Calculated properties

## perovskite LaYO3, stress-free, space group Pnma, pseudocubic axes a ≤ b ≤ c
PBEsol on r2SCAN+rVV10 geometries results
remark: not checked against measurements
mean Born effective charge of La along a: 4.30 e
mean Born effective charge of La along b: 4.30 e
mean Born effective charge of La along c: 3.70 e
mean Born effective charge of Y along a: 3.97 e
mean Born effective charge of Y along b: 3.97 e
mean Born effective charge of Y along c: 3.85 e

## perovskite LaScO3, stress-free, space group Pnma, pseudocubic axes a ≤ b ≤ c
PBEsol on r2SCAN+rVV10 geometries results
remark: not checked against measurements
mean Born effective charge of La along a: 3.97 e
mean Born effective charge of La along b: 4.34 e
mean Born effective charge of La along c: 4.34 e
mean Born effective charge of Sc along a: 4.04 e
mean Born effective charge of Sc along b: 4.05 e
mean Born effective charge of Sc along c: 4.05 e